First-principles data

Compound; Space group; Theory; E_surf [J/m²]
(010) orthorhombic In12 Mg2 P1 Sn10 Te23 surface; Imm2; r2SCAN+rVV10; 0.37
(201) orthorhombic Hf2 Li1 Mg2 N6 Ta1 surface; Fddd; r²SCAN; 1.59